DFT results

Calculations on cubic Ni2InGe [Fm-3m] with RPBE yield an average volume per atom of 14.9 A^3/atom.
With PBEsol, we obtain for trigonal TiSiC2 [P3m1] an average volume per atom of 11.6 A^3/atom.